Calculated properties

Si0.875Sn0.125/Ge heterojunction, pseudomorphic on Si(001) | HSE06+SOC | electron barrier from the first layer into the second layer: 0.421 eV | hole barrier from the first layer into the second layer: -0.566 eV | theoretical band gap Eg of the first layer: 0.600 eV | theoretical band gap Eg of the second layer: 0.455 eV
hexagonal MoTe2(0001) on SrMg2N2(0001) | r²SCAN+rVV10 | ideal work of separation: 0.597 J m⁻² | shortest film–substrate distance: 3.01 Å | interfacial dipole shift: 0.770 eV
Si0.125Ge0.875/Si0.90625Ge0.09375 heterojunction, pseudomorphic on Si(001) | HSE06+SOC | electron barrier from the first layer into the second layer: -0.306 eV | hole barrier from the first layer into the second layer: 0.818 eV | theoretical band gap Eg of the first layer: 0.534 eV | theoretical band gap Eg of the second layer: 1.05 eV
ZrCuSiAs-type AsMnOSm [P4/nmm] | DFT-r2SCAN | average volume per atom: 18 Å³/atom